Computed values

When HfSnS₄ (P3̄m1, No. 164) (lattice parameters set to HfTiS₄ values) is calculated with HISS+SOC, the electron effective mass is 0.56 m_e.